Calculated properties

crystal & symmetry & functional & shallow-acceptor binding energy (hydrogenic effective-mass model) [meV] & aB* of a hydrogen-like acceptor [angstrom] & ionisation energy of a hydrogen-like donor [meV] & hydrogenic donor radius [angstrom] & static permittivity εs in the screened Coulomb potential of a point charge \\
\hline
chalcopyrite magnesium silicon arsenide & - & r2SCAN & 42.4 & 15.4 & 42.4 & 15.7 & 10.8 \\
Bi3InS6 & P21/m & r2SCAN & 26.1 & 8.9 & 7.6 & 29.2 & 33.3 \\
Ge4SiS6 & Cc & r²SCAN+rVV10 & 118.3 & 4.7 & 99.8 & 5.5 & 13.4 \\
2H-WS2 & P63/mmc & r²SCAN+rVV10 & 91.2 & 8.0 & 73.6 & 9.8 & 10.0 \\